Computed values

We ran r2SCAN on AlPd8 [I4/mmm] and found that its formation energy is -0.3 eV per atom.